Relaxed structures from a DFT study of acetylacetone (enol) adsorbed on α-cristobalite SiO2(101) with 4.9 Si-H per nm²

They can include metastable forms and reference structures, such as a clean host or a free molecule. Learned potentials proposed many of the starting structures, and made any amorphous part.

A slab (C5H24O58Si32), relaxed in r2SCAN+rVV10 with the first 40 atoms held:
119
Lattice="12.8567 0 0 -2.0524 12.6918 0 0 0 29" pbc="T T F"
H 7.08 2.814 5
H 3.353 5.987 5
H -0.375 9.16 5
H 8.755 12.333 5
H 1.73 0.184 5.474
H 10.859 3.357 5.474
H 7.132 6.53 5.474
H 3.405 9.703 5.474
O 5.86 1.102 6.332
O 2.133 4.275 6.332
O 11.262 7.448 6.332
O 7.535 10.621 6.332
Si 6.589 2.542 6.355
Si 2.862 5.715 6.355
Si -0.866 8.888 6.355
Si 8.264 12.061 6.355
Si 2.254 0.294 6.843
O 9.267 0.518 6.773
Si 11.383 3.467 6.843
O 5.539 3.691 6.773
Si 7.656 6.64 6.843
O 1.812 6.864 6.773
Si 3.929 9.813 6.843
O 10.941 10.037 6.773
O 0 2.816 6.898
O 9.129 5.989 6.898
O 5.402 9.162 6.898
O 1.675 12.335 6.898
Si 5.232 0.017 7.345
O 2.383 1.84 7.29
Si 1.505 3.19 7.345
O 11.512 5.013 7.29
Si 10.634 6.363 7.345
O 7.785 8.186 7.29
Si 6.907 9.536 7.345
O 4.058 11.358 7.29
O 7.806 2.577 7.414
O 4.078 5.75 7.414
O 0.351 8.923 7.414
O 9.48 12.096 7.414
Si 9.104 1.718 7.847
Si 5.376 4.892 7.844
Si 1.649 8.065 7.843
Si 10.78 11.239 7.847
O 10.407 2.673 7.865
O 6.68 5.846 7.865
O 2.954 9.018 7.865
O -0.774 12.193 7.863
O 5.263 0.645 8.834
O 1.537 3.823 8.833
O 10.671 6.982 8.837
O 6.933 10.156 8.839
O 8.896 1.13 9.334
O 5.166 4.301 9.329
O 1.439 7.471 9.328
O 10.589 10.648 9.335
Si 4.676 0.371 10.311
O 0.188 2.113 10.279
Si 0.947 3.538 10.307
O 9.318 5.282 10.306
Si 10.076 6.709 10.309
O 5.582 8.461 10.313
Si 6.346 9.887 10.315
O 1.867 11.634 10.298
O 3.64 1.541 10.713
O -0.086 4.714 10.714
O 9.032 7.88 10.688
O 5.312 11.058 10.718
Si 9.488 1.286 10.831
Si 5.752 4.458 10.826
Si 2.026 7.635 10.823
Si -1.69 10.814 10.838
O 10.952 0.624 10.924
O 7.216 3.788 10.926
O 3.486 6.954 10.93
O -0.224 10.145 10.957
O 5.901 6.013 11.249
O 2.183 9.187 11.243
Si 12.464 1.029 11.345
O 9.626 2.841 11.255
Si 8.73 4.184 11.344
Si 5 7.355 11.345
O -1.556 12.369 11.252
O 5.868 0.394 11.404
O 2.134 3.557 11.406
O 11.26 6.732 11.414
O 7.536 9.902 11.412
Si 1.296 10.541 11.353
O 8.483 0.522 11.838
Si 3.46 2.719 11.817
O 4.747 3.701 11.835
Si -0.266 5.894 11.813
O 1.015 6.885 11.836
Si 8.865 9.054 11.797
O 10.156 10.025 11.82
Si 5.138 12.244 11.814
H 12.55 1.606 12.69
H 8.784 4.718 12.714
H 5.057 7.88 12.718
H 1.402 11.068 12.718
H 8.689 8.475 13.132
H 3.291 2.165 13.164
H -0.432 5.345 13.164
H 4.959 11.69 13.161
H -0.37 8.649 13.825
H -1.811 11.885 14.022
O -1.023 11.221 14.087
O 9.616 12.288 14.206
H 7.203 10.709 14.255
C -1.533 10.175 14.697
C -0.606 9.022 14.827
C 9.17 11.273 14.796
C 10.016 10.171 15.119
C 7.703 11.197 15.098
H 7.29 12.199 15.193
H 0.335 9.342 15.278
H -1.043 8.216 15.412
H 9.613 9.3 15.615
H 7.499 10.606 15.991

A slab (C5H24O58Si32), relaxed in r2SCAN+rVV10 with the first 40 atoms held:
119
Lattice="12.8567 0 0 -2.0524 12.6918 0 0 0 29" pbc="T T F"
H 7.08 2.814 5
H 3.353 5.987 5
H -0.375 9.16 5
H 8.755 12.333 5
H 1.73 0.184 5.474
H 10.859 3.357 5.474
H 7.132 6.53 5.474
H 3.405 9.703 5.474
O 5.86 1.102 6.332
O 2.133 4.275 6.332
O 11.262 7.448 6.332
O 7.535 10.621 6.332
Si 6.589 2.542 6.355
Si 2.862 5.715 6.355
Si -0.866 8.888 6.355
Si 8.264 12.061 6.355
Si 2.254 0.294 6.843
O 9.267 0.518 6.773
Si 11.383 3.467 6.843
O 5.539 3.691 6.773
Si 7.656 6.64 6.843
O 1.812 6.864 6.773
Si 3.929 9.813 6.843
O 10.941 10.037 6.773
O 0 2.816 6.898
O 9.129 5.989 6.898
O 5.402 9.162 6.898
O 1.675 12.335 6.898
Si 5.232 0.017 7.345
O 2.383 1.84 7.29
Si 1.505 3.19 7.345
O 11.512 5.013 7.29
Si 10.634 6.363 7.345
O 7.785 8.186 7.29
Si 6.907 9.536 7.345
O 4.058 11.358 7.29
O 7.806 2.577 7.414
O 4.078 5.75 7.414
O 0.351 8.923 7.414
O 9.48 12.096 7.414
Si 9.104 1.719 7.844
Si 5.376 4.892 7.843
Si 1.651 8.065 7.847
Si 10.778 11.238 7.847
O 10.408 2.673 7.866
O 6.681 5.845 7.865
O 2.954 9.02 7.863
O -0.775 12.192 7.864
O 5.265 0.65 8.833
O 1.543 3.809 8.837
O 10.66 6.983 8.839
O 6.939 10.165 8.834
O 8.894 1.127 9.329
O 5.167 4.298 9.328
O 1.461 7.474 9.335
O 10.57 10.649 9.334
Si 4.675 0.365 10.307
O 0.189 2.109 10.306
Si 0.948 3.536 10.309
O 9.312 5.287 10.314
Si 10.075 6.713 10.316
O 5.597 8.461 10.297
Si 6.352 9.89 10.31
O 1.863 11.632 10.279
O 3.642 1.541 10.714
O -0.095 4.707 10.689
O 9.041 7.884 10.72
O 5.315 11.059 10.714
Si 9.48 1.284 10.825
Si 5.755 4.461 10.822
Si 2.039 7.641 10.838
Si -1.693 10.805 10.831
O 10.944 0.614 10.925
O 7.215 3.781 10.928
O -0.229 10.142 10.922
O 3.505 6.972 10.957
O 9.629 2.839 11.249
O 5.912 6.013 11.242
O 2.173 9.196 11.25
Si 12.458 1.01 11.344
Si 8.729 4.181 11.345
Si 1.283 10.547 11.344
O -1.554 12.36 11.255
O 5.862 0.383 11.406
O 2.132 3.559 11.414
O 11.266 6.73 11.412
Si 5.026 7.368 11.351
O 7.544 9.912 11.404
O 8.476 0.527 11.835
Si 3.463 2.721 11.814
O 4.744 3.712 11.836
Si -0.262 5.882 11.797
O 1.029 6.852 11.82
Si 8.867 9.071 11.815
O 10.159 10.041 11.838
Si 5.136 12.237 11.817
H 12.511 1.544 12.714
H 8.784 4.705 12.719
H 5.133 7.895 12.717
H 1.368 11.122 12.69
H -0.438 5.303 13.133
H 3.297 2.173 13.164
H 8.688 8.518 13.162
H 4.967 11.684 13.164
H 3.401 5.498 13.83
H 1.916 8.718 14.017
O 2.713 8.063 14.083
O 0.483 9.104 14.202
H 10.944 7.509 14.251
C 2.218 7.012 14.696
C 3.16 5.873 14.83
C 0.05 8.084 14.793
C 0.91 6.993 15.118
C 11.442 7.992 15.098
H 11.02 8.99 15.203
H 4.096 6.207 15.28
H 2.733 5.064 15.418
H 0.518 6.119 15.616
H 11.244 7.392 15.985

A slab (C5H24O58Si32), relaxed in r2SCAN+rVV10 with the first 40 atoms held:
119
Lattice="12.8567 0 0 -2.0524 12.6918 0 0 0 29" pbc="T T F"
H 7.08 2.814 5
H 3.353 5.987 5
H -0.375 9.16 5
H 8.755 12.333 5
H 1.73 0.184 5.474
H 10.859 3.357 5.474
H 7.132 6.53 5.474
H 3.405 9.703 5.474
O 5.86 1.102 6.332
O 2.133 4.275 6.332
O 11.262 7.448 6.332
O 7.535 10.621 6.332
Si 6.589 2.542 6.355
Si 2.862 5.715 6.355
Si -0.866 8.888 6.355
Si 8.264 12.061 6.355
Si 2.254 0.294 6.843
O 9.267 0.518 6.773
Si 11.383 3.467 6.843
O 5.539 3.691 6.773
Si 7.656 6.64 6.843
O 1.812 6.864 6.773
Si 3.929 9.813 6.843
O 10.941 10.037 6.773
O 0 2.816 6.898
O 9.129 5.989 6.898
O 5.402 9.162 6.898
O 1.675 12.335 6.898
Si 5.232 0.017 7.345
O 2.383 1.84 7.29
Si 1.505 3.19 7.345
O 11.512 5.013 7.29
Si 10.634 6.363 7.345
O 7.785 8.186 7.29
Si 6.907 9.536 7.345
O 4.058 11.358 7.29
O 7.806 2.577 7.414
O 4.078 5.75 7.414
O 0.351 8.923 7.414
O 9.48 12.096 7.414
Si 9.104 1.719 7.844
Si 5.378 4.891 7.848
Si 1.649 8.065 7.846
Si 10.778 11.238 7.844
O 10.409 2.672 7.865
O 6.68 5.848 7.863
O 2.953 9.019 7.865
O -0.774 12.192 7.865
O 5.269 0.635 8.837
O 1.532 3.812 8.838
O 10.664 6.993 8.834
O 6.939 10.17 8.833
O 8.894 1.126 9.328
O 5.191 4.294 9.334
O 1.44 7.476 9.333
O 10.568 10.648 9.329
Si 4.674 0.373 10.311
O 0.182 2.12 10.317
Si 0.943 3.546 10.315
O 9.314 5.294 10.295
Si 10.073 6.721 10.309
O 5.577 8.475 10.284
Si 6.347 9.895 10.307
O 1.86 11.639 10.317
O 3.636 1.55 10.686
O -0.092 4.719 10.712
O 9.04 7.894 10.709
O 5.317 11.074 10.709
Si 9.482 1.295 10.823
Si 5.767 4.471 10.838
Si 2.029 7.636 10.83
Si -1.704 10.807 10.826
O 10.942 0.613 10.929
O 3.493 6.971 10.929
O -0.24 10.137 10.928
O 7.23 3.8 10.968
O 9.64 2.848 11.239
O 5.901 6.032 11.226
O -1.554 12.363 11.247
Si 12.455 1.012 11.346
Si 5.008 7.376 11.336
O 2.17 9.192 11.252
Si 1.273 10.534 11.348
O 5.86 0.398 11.415
O 2.133 3.568 11.412
Si 8.752 4.202 11.358
O 11.264 6.742 11.404
O 7.533 9.907 11.407
O 8.472 0.547 11.837
Si 3.462 2.721 11.798
O 4.749 3.698 11.825
Si -0.268 5.902 11.81
O 1.024 6.874 11.838
Si 8.86 9.069 11.817
O 10.147 10.052 11.835
Si 5.138 12.249 11.813
H 12.512 1.535 12.721
H 8.868 4.731 12.72
H 5.091 7.929 12.693
H 1.327 11.06 12.721
H 3.284 2.136 13.13
H -0.442 5.344 13.157
H 8.692 8.513 13.162
H 4.97 11.696 13.161
H 6.969 2.241 13.619
O 6.5 4.934 14.114
H 5.268 5.759 14.155
H 1.841 4.827 14.3
O 4.26 5.917 14.344
C 6.976 2.668 14.628
C 6.075 3.866 14.62
H 8 2.969 14.846
C 3.862 4.797 14.902
C 4.741 3.759 15.108
C 2.415 4.743 15.227
H 6.647 1.9 15.326
H 4.391 2.838 15.55
H 2.15 3.817 15.732
H 2.139 5.597 15.848

A slab (C5H24O58Si32), relaxed in r2SCAN+rVV10 with the first 40 atoms held:
119
Lattice="12.8567 0 0 -2.0524 12.6918 0 0 0 29" pbc="T T F"
H 7.08 2.814 5
H 3.353 5.987 5
H -0.375 9.16 5
H 8.755 12.333 5
H 1.73 0.184 5.474
H 10.859 3.357 5.474
H 7.132 6.53 5.474
H 3.405 9.703 5.474
O 5.86 1.102 6.332
O 2.133 4.275 6.332
O 11.262 7.448 6.332
O 7.535 10.621 6.332
Si 6.589 2.542 6.355
Si 2.862 5.715 6.355
Si -0.866 8.888 6.355
Si 8.264 12.061 6.355
Si 2.254 0.294 6.843
O 9.267 0.518 6.773
Si 11.383 3.467 6.843
O 5.539 3.691 6.773
Si 7.656 6.64 6.843
O 1.812 6.864 6.773
Si 3.929 9.813 6.843
O 10.941 10.037 6.773
O 0 2.816 6.898
O 9.129 5.989 6.898
O 5.402 9.162 6.898
O 1.675 12.335 6.898
Si 5.232 0.017 7.345
O 2.383 1.84 7.29
Si 1.505 3.19 7.345
O 11.512 5.013 7.29
Si 10.634 6.363 7.345
O 7.785 8.186 7.29
Si 6.907 9.536 7.345
O 4.058 11.358 7.29
O 7.806 2.577 7.414
O 4.078 5.75 7.414
O 0.351 8.923 7.414
O 9.48 12.096 7.414
Si 9.104 1.719 7.846
Si 5.376 4.892 7.844
Si 1.649 8.065 7.844
Si 10.78 11.238 7.848
O 10.407 2.673 7.865
O 6.68 5.846 7.865
O 2.954 9.018 7.865
O -0.774 12.193 7.863
O 5.261 0.644 8.835
O 1.539 3.828 8.831
O 10.67 6.981 8.838
O 6.934 10.157 8.838
O 8.897 1.13 9.334
O 5.166 4.301 9.329
O 1.438 7.473 9.328
O 10.592 10.643 9.334
Si 4.671 0.373 10.311
O 0.177 2.126 10.268
Si 0.944 3.548 10.303
O 9.311 5.295 10.317
Si 10.075 6.719 10.312
O 5.582 8.466 10.315
Si 6.344 9.891 10.315
O 1.862 11.638 10.303
O 3.638 1.547 10.711
O -0.089 4.723 10.707
O 9.039 7.898 10.687
O 5.31 11.065 10.711
Si 9.485 1.292 10.831
Si 5.748 4.462 10.826
Si 2.025 7.639 10.824
Si -1.688 10.82 10.838
O 10.949 0.629 10.934
O 7.213 3.791 10.93
O 3.486 6.958 10.928
O -0.227 10.147 10.968
O 5.899 6.017 11.247
O 2.182 9.19 11.243
O -1.553 12.381 11.228
Si 12.467 1.036 11.331
O 9.622 2.847 11.253
Si 8.725 4.19 11.349
Si 4.999 7.358 11.345
O 5.865 0.399 11.404
O 2.127 3.557 11.406
O 11.261 6.742 11.414
O 7.532 9.912 11.414
Si 1.295 10.544 11.363
O 8.481 0.526 11.839
Si 3.455 2.722 11.817
O 4.741 3.707 11.835
Si -0.265 5.899 11.812
O 1.017 6.885 11.836
Si 8.863 9.069 11.799
O 10.147 10.05 11.824
Si 5.135 12.248 11.809
H 12.559 1.603 12.681
H 8.78 4.716 12.722
H 5.055 7.881 12.72
H 1.407 11.071 12.726
H 8.692 8.481 13.131
H 3.287 2.167 13.163
H -0.434 5.344 13.16
H 4.961 11.69 13.156
H -0.765 8.533 13.544
O -0.974 11.249 14.121
H 10.721 12.172 14.204
H 7.232 11.577 14.414
O 9.734 12.404 14.415
C -0.681 8.936 14.559
C -1.477 10.205 14.604
H 0.372 9.145 14.742
C 9.255 11.306 14.953
C 10.048 10.194 15.113
H -1.048 8.185 15.257
C 7.816 11.369 15.314
H 9.631 9.294 15.539
H 7.473 10.441 15.764
H 7.642 12.199 16.003

A slab (C5H24O58Si32), relaxed in r2SCAN+rVV10 with the first 40 atoms held:
119
Lattice="12.8567 0 0 -2.0524 12.6918 0 0 0 29" pbc="T T F"
H 7.08 2.814 5
H 3.353 5.987 5
H -0.375 9.16 5
H 8.755 12.333 5
H 1.73 0.184 5.474
H 10.859 3.357 5.474
H 7.132 6.53 5.474
H 3.405 9.703 5.474
O 5.86 1.102 6.332
O 2.133 4.275 6.332
O 11.262 7.448 6.332
O 7.535 10.621 6.332
Si 6.589 2.542 6.355
Si 2.862 5.715 6.355
Si -0.866 8.888 6.355
Si 8.264 12.061 6.355
Si 2.254 0.294 6.843
O 9.267 0.518 6.773
Si 11.383 3.467 6.843
O 5.539 3.691 6.773
Si 7.656 6.64 6.843
O 1.812 6.864 6.773
Si 3.929 9.813 6.843
O 10.941 10.037 6.773
O 0 2.816 6.898
O 9.129 5.989 6.898
O 5.402 9.162 6.898
O 1.675 12.335 6.898
Si 5.232 0.017 7.345
O 2.383 1.84 7.29
Si 1.505 3.19 7.345
O 11.512 5.013 7.29
Si 10.634 6.363 7.345
O 7.785 8.186 7.29
Si 6.907 9.536 7.345
O 4.058 11.358 7.29
O 7.806 2.577 7.414
O 4.078 5.75 7.414
O 0.351 8.923 7.414
O 9.48 12.096 7.414
Si 9.104 1.719 7.845
Si 5.376 4.892 7.844
Si 1.649 8.065 7.843
Si 10.778 11.238 7.845
O 10.408 2.673 7.865
O 6.68 5.846 7.866
O 2.953 9.019 7.865
O -0.774 12.192 7.864
O 5.262 0.64 8.837
O 1.536 3.814 8.837
O 10.671 6.987 8.835
O 6.944 10.168 8.833
O 8.898 1.128 9.331
O 5.17 4.298 9.329
O 1.447 7.466 9.326
O 10.575 10.645 9.33
Si 4.693 0.375 10.322
O 0.213 2.117 10.328
Si 0.966 3.547 10.321
O 9.342 5.292 10.323
Si 10.095 6.722 10.318
O 5.595 8.474 10.288
Si 6.368 9.895 10.315
O 1.874 11.644 10.33
O 3.664 1.553 10.725
O -0.072 4.715 10.726
O 9.059 7.892 10.71
O 5.334 11.065 10.723
Si 9.497 1.287 10.823
Si 5.771 4.465 10.818
Si 2.049 7.631 10.816
Si -1.689 10.802 10.826
O 10.963 0.619 10.909
O 7.236 3.796 10.912
O 3.512 6.955 10.911
O -0.222 10.132 10.918
O 9.645 2.842 11.245
O 5.915 6.021 11.231
O 2.192 9.186 11.23
O -1.537 12.357 11.246
Si 12.473 1.008 11.348
Si 8.748 4.186 11.347
Si 5.025 7.369 11.311
Si 1.29 10.525 11.346
O 5.891 0.399 11.407
O 2.165 3.579 11.406
O 11.295 6.75 11.403
O 7.556 9.901 11.408
O 8.502 0.529 11.841
Si 3.486 2.736 11.822
O 4.775 3.716 11.845
Si -0.244 5.904 11.82
O 1.054 6.872 11.837
Si 8.88 9.062 11.826
O 10.168 10.044 11.839
Si 5.16 12.246 11.825
H 12.517 1.522 12.724
H 8.793 4.701 12.724
H 1.343 11.028 12.728
O 5.115 8.007 12.801
H 3.311 2.189 13.172
H -0.418 5.359 13.17
H 8.725 8.486 13.162
H 4.98 11.695 13.172
H 4.707 6.162 13.68
H 5.941 9.388 13.751
H 2.696 7.598 13.861
C 4.825 7.206 13.993
O 6.51 9.574 14.516
C 3.513 7.706 14.576
H 3.608 8.756 14.857
C 5.968 7.297 14.956
C 6.684 8.407 15.191
H 6.188 6.414 15.542
H 3.267 7.134 15.472
H 8.711 8.776 15.727
C 7.764 8.518 16.208
H 7.883 7.59 16.76
H 7.531 9.324 16.908
